DFT results

compound  symmetry  method  shear modulus [GPa]  Young's modulus [GPa]
calcium neodymium aluminum oxide (CaNdAlO4)  Pnma, #62  r²SCAN  56  146